CdAlSbSe [Pmn21], temperature: 300
functional: Boltzmann equation in r2SCAN+rVV10
average κ_L at 300 K (BTE, r2SCAN): 6.13 W/m-K
lattice thermal conductivity along the least conductive direction at 300 K (BTE, r2SCAN): 4.75 W/m-K
κ_ph anisotropy ratio (max/min, 300 K, r2SCAN-BTE): 1.59
mean relative spectral width of the phonon modes at 300 K from Boltzmann transport theory at the r²SCAN level: 1.19 %
off-diagonal share of the lattice thermal conductivity at 300 K from r2SCAN Boltzmann transport: 0.88 %

SnAlLiSe₄ [No. 82], (112) surface plane
functional: r2SCAN+rVV10
surface energy γ: 0.67 J/m^2

ZnY₄Si₃ [No. 25]
functional: DFT-r2SCAN
B_0: 84 GPa

ZrTe4 [P4/mcc]
functional: optB86b-vdW
volume per atom: 30.9 Å3/atom

ZnLa₄Te₃ [No. 166]
functional: rev-vdW-DF2
enthalpy of formation: -1.23 eV/atom

Mn₂CaAs₂ [No. 164]
functional: r2SCAN, quasi-harmonic to first order
mean linear thermal expansion coefficient at 300 K from r2SCAN: 12.8 10⁻⁶/K
average linear thermal expansion coefficient from 300 to 1000 K calculated with r2SCAN: 13.4 10⁻⁶/K
r2SCAN-calculated mean Grüneisen constant at 300 K: 1.22
r2SCAN thermal pressure coefficient at 300 K: 2.21 MPa/K

CuPd₄ [No. 139]
functional: DFT-PBEsol
net spin moment: 0.00 μB/atom

Ca2ZnAsN [P21/m]
functional: HSE06+D3
calculated electronic band gap: 1.44 eV

BaZrSi3O9 [P-6c2]
functional: DFT-HSE06
calculated minimum direct energy gap: 6.59 eV
calculated E_g^SOC: 6.51 eV

Ca₄SiN₄ [No. 14]
functional: DFT-r2SCAN
net spin moment: 0.00 μB/atom

AlY₂Ge₂Si [No. 62], (103) surface plane
functional: DFT-r2SCAN
surface energy γ: 0.98 J/m^2

ScSmSi [No. 139]
functional: Meep, on r2SCAN
WGP ER (λ = 365 nm): 22.1 dB
transmittance of the wire-grid polariser at a wavelength of 365 nm: 65 %

ordered Hg₀.₂₅Cd₀.₇₅S [No. 215]
functional: ensemble Monte Carlo (on r2SCAN's valleys corrected by HSE06)
drop in electron drift velocity from its peak to its value at twice the peak field: 28 %
maximum electron drift velocity: 1.98 10⁷ cm/s
field required for 90% of maximum electron velocity: 39 kV/cm
μ_e along the field (Monte Carlo): 560 cm² V⁻¹ s⁻¹
electric field at peak electron drift velocity: 51 kV/cm
average electron energy at 100 kV/cm: 1.075 eV

MgCN₂ [No. 166]
functional: DD-r2SCANH
calculated electronic band gap: 6.60 eV

AlTe [No. 194]
functional: HSE06+D3
volume per atom: 29.5 Å3/atom

Ga₄ZnAs₄S [No. 160], carriers: electrons
functional: HSE06 with spin-orbit coupling where it matters, over all directions
electron effective mass m*: 0.10 mₑ